Simulation summary

HSE06 run on rhombohedral Nb₂V₃Al (R-3m, #166) finished: theoretical band gap = 0.00 eV
rev-vdW-DF2 run on tetragonal MgSn₃O₄ (I4mm, #107), ultrathin sheet, number of layers: 1 (remark: doubtful) finished: ionization energy = 3.60 eV
PBEsol+SOC run on tetragonal UPdSb₂ (P4/nmm, #129) finished: density of states within about 0.4 eV of the Fermi level = 1.460 states/eV per atom, largest spin moment on one atom = 1.424 μB, largest orbital moment on one atom, in size = 2.459 μB
PBEsol run on (100) tetragonal PrRu₂P₂ surface (I4/mmm, #139), d_slab = 6.0 Å finished: mean distance to the nearest neighbour = 2.432 Å, distance between the film's outermost nuclei = 4.393 Å, shortest distance between two atoms = 2.249 Å